{"formula": "bare (-111) surface of monoclinic ZrO2", "case": "surface Zr atom (bonded to 6 O, and to N of the adsorbate; 0.9 Å below the adsorbate-free surface's top heavy atom; one of 3 alike) beside the adsorbed product of the step Hf(NMe2)4 → Hf(NMe2)3* + NMe2*, at a coverage of 0.75/nm²", "xc": "r2SCAN+rVV10", "remark": "the product may have lower forms", "shortest bond length Zr-O [Å]": 2.03, "longest bond length Zr-O [Å]": 2.39, "bond length Zr-N (to the adsorbate) [Å]": 2.34}